DFT results

crystal & symmetry & case & functional & remark & result \\
\hline
tetragonal AuInAt$_4$ & I$\bar{4}$, no. 82 & lattice fixed to that of AgInAt$_4$ & HSE06 & - & computed smallest direct gap 1.737 eV \\
orthorhombic Cu$_2$CdSiSe$_2$Te$_2$ & Fmm2, no. 42 & - & r2SCAN & without LO-TO splitting & highest zone-center phonon frequency 376 cm-1 \\
Ru3RhSn8 & P422 & +1% biaxial strain in the (100) plane & PBEsol & - & volume 19.5 Å³/atom \\
Cs4SiGeS6 & Cm & at 4 GPa & AM05 & - & computed band gap 2.64 eV \\
rhombohedral PdPbCl$_6$ & R$\bar{3}$m, no. 166 & - & evGW0@PBEsol & - & computed band gap 2.67 eV \\
tetragonal Ta$_4$Pd & I4/mmm, no. 139 & - & PBEsol & - & lowest optical phonon at the zone centre (negative if imaginary) 88.73 cm⁻¹ \\
rhombohedral Pb$_2$TeBr$_2$ & R$\bar{3}$m, no. 166 & - & LDA & - & bulk modulus 25 GPa \\
zinc selenide (ZnSe) & - & -3% [001] uniaxial strain & r2SCAN & - & energy relative to the unstrained cell 3.159 meV/atom; uniaxial stress, positive in tension -1.425 GPa \\